- gaseous Rh(O)H2⁻, anion of: dihydridooxorhodium: ωB97M-V//ωB97X-D3(BJ) ground-state multiplicity 1
- gaseous RuOF2, name: difluorooxoruthenium: PBE0-D3(BJ)//ωB97X-D3(BJ) (remark: not checked against measurements; a ground state's spin is unsure) ionization energy (adiabatic) 10.50 eV
- combined attack of HF(aq) and H3O⁺(aq) that cleaves the Si–N bond in silicon nitride modeled as the cluster Si(NHSiH3)2(NH2)-NHSiH3, extra explicit H2O: 3, etchant: 1 mol/L, preassociated, mechanism: associative: ωB97M-V/SMD//B3LYP-D4 (remark: this method missed its lab check; in ωB97M-V/SMD it lies below a neighboring minimum, so is no barrier from that side) ΔG‡(TS2, H transfer) measured from the separated reactants at 25 °C -57.6 kJ/mol
- non-crystalline In–Ga–Zn oxide with [In]:[Ga]:[Zn] = 2:1:1, O atom (neighbours Ga at 1.86 Å (which has 4 O), Ga at 1.87 Å (4 O), In at 2.12 Å (6 O)), quenched, defect-free, sample ID 2: HSE06 ΔSCF on r²SCAN geometries (remark: not checked against measurements; a learned potential made the glass) oxygen 1s core-level binding energy minus its mean value in the film without defects 0.41 eV
- bare RuAl(110), Cl atom (bonded to Si) of intact adsorbed SiMeCl3, coverage 1.00 per nm²: r²SCAN ΔSCF on r²SCAN+rVV10 geometries (remark: not checked against measurements; at best metastable, as a reacted form is lower) initial-state part of the Cl 2p3/2 shift (relative to Cl bonded to Si in gaseous SiMeCl3, after adding the adsorbate-free surface's work function) 0.97 eV
- solid Cr(acac)3, molecular crystal, space group P21/c, 4 formula units per primitive cell: rev-vdW-DF2 mean Cr–O bond distance 1.959 Å, shortest intermolecular O···H distance 2.30 Å, closest intermolecular H···H contact 2.14 Å, shortest intermolecular C···H distance 2.77 Å, shortest intermolecular Cr···C distance 4.31 Å
- reaction TiCp(NH)Cl2* → TiCpNCl2* + H* on N/Ti-terminated TiN(100): r²SCAN+rVV10//rev-vdW-DF2 (remark: this method puts whole depositions too far uphill) energy change of the surface reaction, each species adsorbed on its own 0.45 eV
- hydroxylated m-HfO2(-111) slab with 2.3 singly coordinated and 2.3 bridge-bonded OH groups per nm² of surface, C atom (bonded to 2 C and S) of intact adsorbed PhSH, surface concentration Γ = 0.76 nm⁻²: r²SCAN+rVV10 d(C–C) 1.39 Å, C–S bond length 1.77 Å, Δz above the uppermost heavy atom of the adsorbate-free surface 1.6 Å